DFT results

At the r²SCAN+rVV10 level, initially bare Al(111), after adsorbing 7.3 Br per nm² (0.83 nm² cell) (remark: a rebuilt layer, which a real surface needn't reach; from a provisional projection) shows a mean Br-Al ICOHP (added Br bonded to 2 Al) of -3.63 eV and a mean Br-Al bond order ICOBI (added Br bonded to 2 Al) of 0.51.
At the r²SCAN+rVV10 level, a rearranged form of amorphous Al2O3 with OH, after replacing 1.8 OH per nm² by Br (1.11 nm² cell) (remark: a rebuilt layer, which a real surface needn't reach; from a provisional projection; one patch of a glass that a learned potential made) shows a mean Br-Al ICOHP (added Br bonded to 1 Al) of -6.43 eV and a mean Br-Al bond order ICOBI (added Br bonded to 1 Al) of 0.81.